Relaxed structures from a DFT study of an O vacancy near the interface of SiO2 on the polar faces of Al0.25Ga0.75N

They can include metastable forms and reference structures, such as a clean host or a free molecule. Learned potentials proposed many of the starting structures, and made any amorphous part.

A periodic cell (Al20Ga59H6N75O72Si33), relaxed in r2SCAN:
265
Lattice="11.4786 0 0 -0.4415 11.4701 0 0.8757 -0.6175 24.9292" pbc="T T T"
N 8.504 7.15 0.424
N 2.296 8.814 0.447
N 4.616 11.031 0.564
N 9.392 4.133 0.665
N 6.236 4.872 0.735
N 3.289 5.696 0.704
N 0.159 6.426 0.681
N 5.424 7.898 0.663
N 7.212 1.876 0.849
N 1.018 3.373 0.831
N 10.742 9.539 0.82
N 7.78 10.283 0.79
N 1.86 0.391 0.858
N 10.358 1.109 0.905
N 4.114 2.681 0.949
Ga 8.026 5.391 1.218
Ga 10.282 7.687 1.196
Ga 4.092 9.269 1.196
Ga 6.79 0.05 1.311
Ga 3.73 0.824 1.276
Ga 11.139 4.681 1.313
Ga 1.912 7.007 1.253
Ga 7.224 8.477 1.259
Al 1.036 10.043 1.262
Al 0.575 1.635 1.439
Ga 8.998 2.37 1.378
Ga 2.765 3.958 1.412
Al 5.01 6.148 1.361
Al 9.47 10.829 1.403
Ga 5.898 3.145 1.48
N 8.006 5.431 3.22
N 1.944 6.989 3.244
N 10.246 7.699 3.183
N 7.135 8.46 3.219
N 4.079 9.203 3.2
N 1.07 9.963 3.183
N 6.748 0.066 3.268
N 3.696 0.835 3.259
N 0.595 1.631 3.306
N 8.943 2.389 3.326
N 2.774 3.981 3.347
N 11.14 4.672 3.266
N 4.976 6.196 3.265
N 9.414 10.776 3.281
N 5.879 3.186 3.395
Al 5.399 7.968 3.835
Ga 10.747 9.479 3.834
Ga 1.918 0.311 3.851
Ga 10.289 1.108 3.9
Ga 7.178 1.853 3.939
Ga 4.088 2.634 3.918
Ga 0.998 3.422 3.933
Ga 9.361 4.192 3.901
Al 6.29 4.954 3.9
Al 3.23 5.727 3.897
Ga 0.131 6.462 3.853
Ga 8.487 7.202 3.862
Al 2.35 8.739 3.855
Ga 7.629 10.251 3.879
Ga 4.543 11.004 3.884
N 1.885 0.325 5.802
N 10.262 1.103 5.838
N 6.277 4.951 5.805
N 3.183 5.733 5.809
N 0.135 6.43 5.838
N 8.478 7.227 5.823
N 5.373 8.008 5.753
N 2.353 8.715 5.785
N 10.719 9.489 5.789
N 7.57 10.292 5.84
N 7.139 1.824 5.88
N 4.062 2.633 5.859
N 0.948 3.436 5.873
N 9.394 4.199 5.86
N 4.546 10.993 5.854
Al 6.711 0.073 6.449
Ga 0.558 1.611 6.442
Ga 8.922 2.384 6.439
Al 11.13 4.681 6.448
Al 1.872 6.963 6.402
Ga 10.253 7.718 6.44
Al 4.089 9.239 6.408
Ga 1.003 10.011 6.416
Ga 9.375 10.77 6.406
Ga 3.648 0.83 6.456
Ga 5.835 3.161 6.473
Ga 2.738 3.928 6.458
Ga 8.031 5.449 6.49
Ga 4.962 6.231 6.472
Ga 7.135 8.491 6.462
N 6.691 0.098 8.342
N 11.106 4.653 8.35
N 1.855 6.939 8.316
N 4.11 9.208 8.318
N 9.363 10.767 8.343
N 3.597 0.877 8.41
N 0.568 1.576 8.386
N 8.896 2.381 8.369
N 5.78 3.204 8.435
N 2.756 3.884 8.414
N 10.208 7.735 8.404
N 7.086 8.465 8.439
N 0.988 10.067 8.384
N 7.963 5.437 8.457
N 4.994 6.232 8.487
Ga 2.317 8.747 8.885
Al 1.872 0.356 8.985
Ga 10.233 1.095 8.951
Ga 7.12 1.893 9.019
Al 4.055 2.635 9.016
Ga 0.963 3.374 9.031
Ga 9.326 4.156 9.006
Ga 3.198 5.666 8.997
Ga 11.535 6.442 8.958
Ga 10.679 9.523 9.012
Ga 7.586 10.282 8.962
Ga 4.485 11.026 8.986
Al 6.248 4.919 9.083
Ga 8.447 7.223 9.104
Al 5.367 8.012 9.087
N 2.277 8.691 10.836
N 1.832 0.358 10.898
N 10.201 1.13 10.859
N 4.027 2.647 10.881
N 11.578 6.449 10.911
N 7.608 10.291 10.876
N 4.446 10.978 10.921
N 7.146 1.905 10.966
N 0.909 3.312 10.989
N 9.29 4.116 10.95
N 3.142 5.71 11.019
N 10.676 9.552 11.003
N 6.234 4.918 11.06
N 8.465 7.212 11.101
N 5.301 8.072 11.104
Al 1.819 6.959 11.202
Ga 1.01 10.036 11.384
Ga 6.668 0.088 11.46
Al 0.461 1.535 11.533
Al 8.9 2.351 11.535
Ga 11.084 4.636 11.511
Ga 4.924 6.23 11.546
Ga 9.33 10.847 11.527
Ga 3.617 0.862 11.562
Ga 8.028 5.397 11.615
Al 3.892 9.329 11.648
Ga 5.747 3.071 11.709
Ga 2.689 3.84 11.681
Ga 10.28 7.74 11.746
Ga 7.162 8.577 11.68
O 6.829 -0.037 13.236
O 11.637 1.066 13.175
O 9.222 2.257 13.233
H 2.661 3.922 13.204
H 10.548 7.907 13.24
O 2.952 9.574 13.152
O 3.777 0.891 13.344
O 10.784 4.976 13.251
O 7.495 9.007 13.432
O 5.524 2.907 13.516
O 9.461 -0.329 13.614
O 8.076 5.187 13.773
Si 10.213 1.191 13.922
Si 7.452 10.517 14.006
O 5.402 5.948 14.094
Si 4.591 1.85 14.345
Si 9.742 5.166 14.406
O 3.383 7.55 14.566
Si 3.25 9.176 14.701
Si 6.862 5.681 14.848
O 9.924 6.652 15.014
O 4.665 9.803 15.095
O 3.457 2.601 15.232
Si 4.128 6.286 15.193
O 3.024 5.132 15.341
O 5.424 0.985 15.449
O 10.454 1.532 15.472
O 0.883 3.414 15.487
O 7.437 7.048 15.495
O 9.81 4.071 15.561
O 7.03 10.711 15.559
Si 2.449 3.667 15.836
O 2.154 9.481 15.854
Si 5.443 10.981 15.901
Si 10.903 2.976 16.113
O 6.56 4.739 16.14
Si 8.928 7.355 16.079
O 9.117 8.94 16.224
O 4.888 6.636 16.585
O 11.335 10.096 16.829
Si 1.31 9.499 17.246
O 2.507 3.607 17.438
Si 5.833 5.548 17.403
Si 9.821 9.859 17.361
O 5.093 10.724 17.445
O 9.24 6.627 17.468
O 10.858 2.908 17.695
O 9.382 -0.316 17.753
O 1.244 8.009 17.94
O 4.78 4.669 18.2
O 6.923 6.121 18.442
O 1.929 10.524 18.353
Si 3.234 4.413 18.615
O 8.82 4.285 18.664
Si 8.53 5.85 18.696
O 9.985 9.043 18.753
O 2.371 5.748 18.891
Si 5.605 -0.363 19.013
Si 10.012 3.172 19.141
Si 8.721 0.26 19.161
O 7.14 0.005 19.279
O 4.69 0.964 19.26
O 9.05 1.808 19.272
Si 1.627 7.127 19.28
Si 1.938 -0.356 19.816
O 3.403 3.441 19.867
O 4.666 9.788 19.863
O 2.217 1.214 19.98
O 9.078 6.528 20.067
O 2.726 7.976 20.096
O 11.443 10.783 20.122
Si 3.686 1.887 20.157
O 11.78 6.768 20.187
Si 10.145 9.833 20.168
O 8.901 10.824 20.379
Si 3.469 9.222 20.807
Si 10.347 7.043 20.93
O 2.403 10.427 20.966
O 10.279 8.638 21.224
O 4.363 1.962 21.616
O 5.819 -0.242 22.085
O 3.761 8.715 22.337
O 10.129 6.39 22.443
Si 5.272 1.152 22.643
O 6.24 8.61 23.145
O 5.376 4.17 23.221
O 1.622 7.279 23.195
O 11.506 4.25 23.292
O 2.776 4.668 23.323
O 6.467 1.913 23.437
O 10.192 1.896 23.366
O 8.795 4.1 23.362
O 7.43 6.238 23.352
O 1.561 0.862 23.48
O 4.704 6.587 23.517
O 8.833 8.304 23.468
Ga 6.031 10.341 23.507
O 7.776 10.884 23.54
Si 9.003 6.712 23.579
Si 2.728 8.368 23.559
O 10.357 10.339 23.574
Ga 7.04 3.705 23.721
Ga 1.219 5.549 23.651
O 1.976 9.824 23.685
O 4.15 0.587 23.757
Ga 11.287 0.58 23.846
Si 10.219 3.442 23.769
Si 4.221 5.054 23.828
Si 6.179 7.204 23.812
Si 8.886 9.826 23.941
Si 2.712 -0.09 24.022
H 1.924 2.743 24.735
H 11.567 9.022 24.728
H 8.042 1.24 24.753
H 5.09 2.123 24.866

A periodic cell (Al20Ga59H6N75O72Si33), relaxed in r2SCAN:
265
Lattice="11.4786 0 0 -0.4415 11.4701 0 0.8757 -0.6175 24.9292" pbc="T T T"
N 8.486 7.171 0.491
N 2.291 8.831 0.453
N 4.615 11.053 0.586
N 9.395 4.15 0.68
N 6.233 4.885 0.746
N 3.286 5.707 0.722
N 0.152 6.439 0.703
N 5.413 7.922 0.688
N 1.025 3.386 0.848
N 10.745 9.555 0.847
N 7.773 10.324 0.849
N 1.872 0.408 0.864
N 10.367 1.129 0.932
N 7.216 1.896 0.869
N 4.123 2.686 0.951
Ga 10.284 7.703 1.233
Ga 4.087 9.29 1.218
Ga 3.735 0.838 1.308
Ga 11.146 4.692 1.336
Ga 8.022 5.399 1.252
Ga 1.912 7.021 1.269
Ga 7.21 8.51 1.306
Al 1.042 10.059 1.282
Ga 6.78 0.078 1.355
Ga 9.004 2.386 1.405
Ga 2.777 3.964 1.427
Al 5.011 6.163 1.377
Al 9.477 10.849 1.435
Al 0.587 1.648 1.46
Ga 5.9 3.161 1.499
N 8.025 5.437 3.242
N 10.265 7.708 3.212
N 4.097 9.214 3.222
N 1.093 9.972 3.2
N 6.763 0.077 3.305
N 3.717 0.842 3.284
N 0.618 1.633 3.324
N 8.964 2.394 3.349
N 11.161 4.678 3.283
N 4.997 6.205 3.279
N 1.964 6.999 3.257
N 7.15 8.473 3.256
N 9.435 10.784 3.308
N 5.898 3.194 3.412
N 2.799 3.984 3.361
Ga 1.941 0.316 3.878
Ga 10.313 1.112 3.927
Ga 4.112 2.64 3.946
Ga 1.022 3.425 3.947
Ga 9.383 4.198 3.924
Al 6.31 4.963 3.922
Al 3.253 5.734 3.91
Ga 0.154 6.468 3.874
Ga 8.505 7.21 3.891
Al 5.415 7.975 3.865
Al 2.373 8.746 3.88
Ga 10.771 9.489 3.858
Ga 7.652 10.262 3.913
Ga 4.562 11.008 3.919
Ga 7.199 1.863 3.968
N 1.928 0.322 5.826
N 6.315 4.956 5.819
N 3.223 5.735 5.814
N 0.175 6.432 5.85
N 8.512 7.229 5.846
N 5.403 8.008 5.778
N 2.394 8.716 5.807
N 10.761 9.493 5.806
N 10.305 1.095 5.862
N 7.179 1.823 5.904
N 4.103 2.63 5.888
N 0.986 3.429 5.88
N 9.432 4.198 5.872
N 7.611 10.292 5.871
N 4.586 10.99 5.889
Al 1.916 6.96 6.422
Al 4.129 9.233 6.448
Ga 1.043 10.006 6.445
Ga 9.419 10.761 6.444
Al 6.755 0.07 6.48
Ga 3.689 0.824 6.482
Ga 0.602 1.607 6.464
Ga 8.968 2.383 6.456
Ga 5.885 3.169 6.493
Ga 2.772 3.938 6.464
Al 11.172 4.678 6.457
Ga 8.07 5.445 6.518
Ga 5 6.228 6.506
Ga 10.293 7.724 6.456
Ga 7.164 8.489 6.494
N 11.172 4.642 8.343
N 1.919 6.929 8.324
N 6.75 0.084 8.376
N 3.657 0.859 8.45
N 0.631 1.555 8.406
N 8.963 2.366 8.376
N 5.851 3.204 8.448
N 2.803 3.888 8.405
N 10.266 7.744 8.404
N 4.164 9.201 8.365
N 1.05 10.056 8.408
N 9.425 10.741 8.382
N 8.027 5.421 8.47
N 5.048 6.219 8.503
N 7.119 8.459 8.46
Ga 0.106 6.438 8.946
Ga 2.365 8.726 8.917
Al 1.922 0.33 9.015
Ga 10.291 1.078 8.965
Ga 7.194 1.887 9.029
Al 4.112 2.654 8.963
Ga 1.02 3.364 9.043
Ga 9.405 4.144 9.029
Ga 3.263 5.655 9.043
Ga 7.645 10.258 9.004
Ga 4.559 11.006 9.012
Al 6.314 4.926 9.139
Ga 8.502 7.22 9.101
Ga 10.762 9.508 9.072
Al 5.41 7.979 9.154
N 4.088 2.678 10.819
N 10.282 1.088 10.868
N 9.421 4.078 10.946
N 0.138 6.457 10.87
N 2.344 8.645 10.852
N 7.671 10.268 10.924
N 1.938 0.334 10.956
N 7.244 1.889 10.969
N 0.983 3.271 10.99
N 3.19 5.675 11.035
N 8.521 7.229 11.039
N 4.519 10.983 11.015
N 6.317 4.909 11.089
N 5.327 8.047 11.148
N 10.806 9.544 11.073
Al 1.862 6.911 11.2
Ga 3.729 0.921 11.358
Ga 6.779 0.1 11.535
Al 0.525 1.501 11.55
Ga 11.19 4.64 11.532
Ga 9.415 10.801 11.531
Al 9.005 2.335 11.553
Ga 5.834 3.071 11.635
Ga 1.154 10.002 11.579
Ga 2.737 3.844 11.689
Ga 8.154 5.396 11.667
Ga 10.311 7.709 11.745
Ga 7.202 8.517 11.693
Al 3.924 9.294 11.659
Ga 4.972 6.175 11.799
O 2.636 9.732 13.091
O 11.704 0.888 13.162
O 9.306 2.083 13.24
O 5.255 2.181 13.165
H 2.762 3.708 13.207
O 6.939 -0.079 13.302
O 11.411 5.121 13.266
H 10.529 7.834 13.258
O 8.721 5.368 13.379
O 7.495 8.888 13.463
O 5.007 5.925 13.615
O 9.076 10.995 13.763
Si 10.293 1.036 13.954
Si 7.482 10.382 14.056
Si 10.103 5.255 14.189
O 3.418 7.728 14.535
Si 3.04 9.286 14.654
Si 5.355 2.389 14.768
O 4.375 10.148 14.841
Si 4.177 6.337 14.935
O 6.638 3.385 15.009
O 10.097 3.949 15.148
O 2.946 5.301 15.22
O 10.21 6.52 15.232
O 3.87 2.864 15.261
O 10.643 1.445 15.478
O 5.655 1.057 15.636
O 6.893 10.453 15.576
O 1.159 3.248 15.66
Si 2.69 3.816 15.829
O 1.966 9.48 15.839
Si 5.355 10.943 15.853
Si 11.06 2.957 15.967
O 7.853 5.651 15.979
Si 7.361 4.086 16.294
O 5.087 6.531 16.297
Si 9.049 6.733 16.325
O 8.748 8.344 16.457
O 11.032 9.698 16.651
Si 1.056 9.377 17.19
O 6.065 4.292 17.293
Si 9.557 9.478 17.303
O 4.813 10.539 17.318
O 2.875 3.913 17.409
O 10.509 3.116 17.495
O 8.728 10.861 17.498
Si 5.632 5.805 17.677
O 9.522 6.328 17.822
Si 8.905 3.165 17.896
O 1.112 7.917 17.936
O 1.554 10.507 18.265
O 6.925 6.422 18.495
O 8.563 1.726 18.558
O 4.389 5.722 18.703
Si 8.492 0.138 18.792
Si 3.151 4.675 18.781
O 9.879 9.026 18.829
Si 8.426 5.907 18.949
Si 4.97 10.962 18.875
O 6.976 -0.262 19.062
O 4.615 0.891 19.133
O 8.566 4.287 19.057
O 1.849 5.569 19.146
Si 1.381 7.106 19.344
Si 1.79 -0.34 19.765
O 3.531 3.457 19.764
O 4.496 9.697 19.788
O 2.186 1.224 19.882
Si 3.678 1.876 20.045
O 9.246 -0.399 20.131
O 2.579 7.889 20.083
Si 9.982 9.973 20.151
O 11.309 10.877 20.205
O 8.862 6.604 20.332
O 11.54 7.007 20.295
Si 3.317 9.152 20.759
O 2.27 10.382 20.862
Si 10.149 7.248 21.075
O 9.952 8.848 21.304
O 4.362 1.906 21.504
O 5.803 -0.26 22.073
O 3.676 8.69 22.282
Si 5.257 1.151 22.591
O 10.114 6.536 22.567
O 5.346 4.171 23.237
O 1.572 7.307 23.231
O 6.154 8.63 23.161
O 11.464 4.296 23.275
O 2.749 4.691 23.344
O 6.451 1.924 23.381
O 10.205 1.916 23.374
O 8.777 4.105 23.374
O 7.4 6.249 23.397
O 1.55 0.878 23.494
O 4.68 6.597 23.538
Ga 6.017 10.368 23.522
O 8.202 -0.558 23.563
O 8.712 8.335 23.587
Si 2.704 8.381 23.562
O 10.339 10.347 23.636
O 4.133 0.633 23.725
Ga 7.019 3.709 23.726
Ga 1.19 5.574 23.674
Si 8.953 6.752 23.681
O 1.983 9.853 23.681
Si 10.206 3.462 23.79
Si 4.2 5.064 23.848
Si 6.148 7.228 23.838
Ga 11.284 0.593 23.881
Si 2.715 -0.063 24.029
Si 8.86 9.862 24.006
H 8.05 1.248 24.772
H 1.933 2.755 24.752
H 11.567 9.032 24.755
H 5.092 2.113 24.867

A periodic cell (Al20Ga59H6N75O72Si33, charge +1, net moment 1 μB), relaxed in r2SCAN:
265
Lattice="11.4786 0 0 -0.4415 11.4701 0 0.8757 -0.6175 24.9292" pbc="T T T"
N 2.289 8.822 0.449
N 8.486 7.165 0.489
N 4.613 11.045 0.583
N 9.394 4.142 0.675
N 6.235 4.877 0.744
N 3.287 5.698 0.717
N 0.152 6.43 0.701
N 5.413 7.915 0.683
N 1.024 3.377 0.847
N 10.744 9.548 0.843
N 7.771 10.314 0.841
N 1.869 0.399 0.862
N 10.364 1.121 0.931
N 7.215 1.887 0.866
N 4.122 2.678 0.952
Ga 10.285 7.696 1.232
Ga 4.085 9.282 1.216
Ga 3.733 0.83 1.309
Ga 11.145 4.682 1.336
Ga 8.023 5.391 1.253
Ga 1.913 7.011 1.268
Ga 7.208 8.502 1.307
Al 1.041 10.049 1.282
Ga 6.779 0.07 1.353
Ga 9.001 2.379 1.405
Ga 2.776 3.956 1.426
Al 5.011 6.156 1.375
Al 9.475 10.84 1.433
Al 0.585 1.64 1.46
Ga 5.899 3.152 1.499
N 8.024 5.428 3.241
N 10.264 7.698 3.21
N 4.095 9.204 3.22
N 1.09 9.962 3.2
N 6.761 0.067 3.303
N 3.714 0.832 3.284
N 0.615 1.623 3.324
N 8.961 2.386 3.348
N 11.158 4.668 3.282
N 4.996 6.196 3.276
N 1.962 6.989 3.255
N 7.149 8.464 3.255
N 9.432 10.774 3.306
N 5.897 3.185 3.412
N 2.797 3.975 3.36
Ga 1.938 0.306 3.875
Ga 10.31 1.103 3.925
Ga 4.11 2.631 3.943
Ga 1.02 3.416 3.945
Ga 9.381 4.189 3.923
Al 6.308 4.954 3.92
Al 3.252 5.724 3.907
Ga 0.153 6.458 3.872
Ga 8.503 7.2 3.889
Al 5.413 7.965 3.861
Al 2.37 8.735 3.877
Ga 10.768 9.479 3.856
Ga 7.65 10.252 3.911
Ga 4.56 10.998 3.915
Ga 7.197 1.853 3.965
N 1.924 0.311 5.825
N 6.313 4.945 5.819
N 3.22 5.725 5.814
N 8.509 7.217 5.845
N 5.402 7.997 5.775
N 2.391 8.704 5.807
N 10.756 9.481 5.807
N 10.301 1.085 5.862
N 7.176 1.812 5.904
N 4.101 2.619 5.888
N 0.983 3.419 5.879
N 9.429 4.188 5.872
N 0.172 6.42 5.851
N 7.608 10.281 5.871
N 4.583 10.979 5.887
Al 1.912 6.947 6.42
Al 4.128 9.222 6.441
Ga 1.04 9.995 6.434
Ga 9.415 10.751 6.44
Al 6.753 0.059 6.474
Ga 3.686 0.812 6.476
Ga 0.598 1.597 6.457
Ga 8.966 2.373 6.452
Ga 5.883 3.159 6.488
Ga 2.769 3.927 6.457
Al 11.169 4.667 6.454
Ga 8.068 5.435 6.514
Ga 4.998 6.217 6.499
Ga 10.289 7.71 6.451
Ga 7.162 8.477 6.489
N 11.168 4.627 8.344
N 1.913 6.914 8.329
N 6.747 0.073 8.373
N 3.652 0.846 8.45
N 0.625 1.545 8.403
N 8.96 2.356 8.375
N 5.848 3.192 8.449
N 2.799 3.876 8.401
N 10.261 7.727 8.404
N 4.164 9.188 8.359
N 1.045 10.044 8.401
N 9.42 10.732 8.385
N 8.023 5.41 8.471
N 5.046 6.208 8.5
N 7.117 8.446 8.46
Ga 0.099 6.419 8.943
Ga 2.364 8.718 8.898
Al 1.913 0.318 9.002
Ga 10.288 1.072 8.959
Ga 7.193 1.874 9.02
Al 4.107 2.642 8.951
Ga 1.018 3.351 9.035
Ga 9.399 4.132 9.025
Ga 3.265 5.641 9.031
Ga 7.637 10.245 8.995
Ga 4.557 10.992 9
Al 6.31 4.916 9.131
Ga 8.496 7.207 9.1
Al 5.409 7.967 9.147
Ga 10.758 9.492 9.05
N 4.08 2.663 10.812
N 2.342 8.636 10.835
N 10.278 1.082 10.873
N 9.414 4.069 10.948
N 0.136 6.434 10.879
N 7.663 10.255 10.922
N 1.924 0.317 10.951
N 7.243 1.876 10.965
N 0.983 3.256 10.986
N 3.193 5.664 11.032
N 8.516 7.215 11.046
N 4.516 10.968 11.01
N 6.31 4.899 11.091
N 5.327 8.035 11.15
N 10.8 9.525 11.06
Al 1.863 6.9 11.162
Ga 3.717 0.9 11.323
Ga 6.772 0.088 11.531
Ga 11.188 4.618 11.524
Ga 1.146 9.982 11.546
Ga 9.413 10.787 11.478
Al 0.523 1.492 11.553
Al 8.999 2.327 11.556
Ga 5.829 3.056 11.602
Al 3.92 9.279 11.648
Ga 2.735 3.835 11.678
Ga 8.148 5.382 11.661
Ga 10.309 7.697 11.731
Ga 7.199 8.508 11.698
Ga 4.969 6.169 11.792
O 5.26 2.167 13.147
O 2.656 9.677 13.088
O 11.701 0.908 13.179
H 2.761 3.715 13.201
H 10.535 7.805 13.244
O 6.944 -0.069 13.303
O 9.305 2.106 13.255
O 11.379 5.014 13.291
O 8.686 5.324 13.399
O 7.497 8.897 13.472
O 5.003 5.962 13.628
O 9.07 11.012 13.823
Si 10.285 1.042 13.958
Si 7.483 10.392 14.062
Si 10.078 5.24 14.188
Si 5.342 2.396 14.731
O 3.51 7.805 14.679
Si 3.049 9.343 14.672
O 6.611 3.471 14.914
O 4.316 10.306 14.851
Si 4.194 6.366 14.958
O 3.879 2.894 15.237
O 2.947 5.344 15.233
O 10.217 6.548 15.187
O 10.036 4.003 15.27
O 10.639 1.488 15.487
O 6.875 10.46 15.581
O 5.738 1.142 15.666
O 1.163 3.305 15.653
Si 2.706 3.851 15.817
O 1.933 9.532 15.824
O 7.847 5.766 15.927
Si 5.362 11.008 15.861
Si 11.081 2.983 15.955
Si 7.276 4.271 16.116
O 5.127 6.46 16.327
Si 9.091 6.816 16.287
O 8.77 8.404 16.442
O 11.019 9.787 16.688
Si 1.053 9.439 17.19
O 6.191 4.288 17.315
Si 9.551 9.534 17.325
O 4.829 10.597 17.327
O 2.938 3.898 17.395
O 10.624 3.117 17.547
O 8.687 10.895 17.551
Si 5.656 5.794 17.727
O 9.53 6.342 17.775
O 1.087 7.974 17.933
Si 9.127 3.129 18.128
O 1.569 10.559 18.263
O 6.952 6.434 18.512
O 8.672 1.731 18.702
Si 3.142 4.665 18.78
O 4.438 5.653 18.752
O 9.835 9.022 18.837
Si 5.371 -0.447 18.886
Si 8.47 0.118 18.877
Si 8.465 5.973 18.938
O 8.609 4.329 19.049
O 1.853 5.603 19.047
O 6.925 -0.119 19.098
O 4.541 0.932 19.12
Si 1.398 7.134 19.315
Si 1.764 -0.329 19.774
O 3.441 3.468 19.802
O 4.476 9.749 19.791
O 2.143 1.231 19.948
O 2.621 7.883 20.038
Si 3.63 1.891 20.085
O 11.26 10.909 20.148
O 9.185 -0.471 20.201
Si 9.973 9.954 20.171
O 8.914 6.62 20.323
O 11.575 6.991 20.289
Si 3.309 9.158 20.757
O 2.211 10.344 20.86
Si 10.205 7.238 21.102
O 10.023 8.836 21.319
O 4.37 1.918 21.51
O 5.796 -0.261 22.073
O 3.67 8.683 22.268
Si 5.257 1.151 22.601
O 10.126 6.517 22.573
O 5.354 4.173 23.226
O 1.575 7.296 23.219
O 6.156 8.624 23.151
O 11.466 4.289 23.265
O 2.754 4.682 23.334
O 6.454 1.922 23.381
O 10.209 1.912 23.359
O 8.78 4.099 23.361
O 7.404 6.248 23.389
O 1.547 0.866 23.486
O 4.678 6.594 23.532
Ga 6.012 10.36 23.523
O 8.198 -0.568 23.553
O 8.727 8.33 23.566
Si 2.704 8.37 23.561
O 10.334 10.347 23.625
O 4.128 0.633 23.723
Ga 7.021 3.707 23.732
Ga 1.196 5.561 23.679
Si 8.955 6.747 23.686
O 1.99 9.846 23.674
Si 10.207 3.456 23.787
Si 4.204 5.058 23.843
Si 6.148 7.224 23.834
Ga 11.282 0.59 23.885
Si 2.712 -0.071 24.03
Si 8.859 9.857 24.002
H 8.048 1.24 24.77
H 1.932 2.744 24.75
H 11.566 9.025 24.751
H 5.091 2.105 24.868
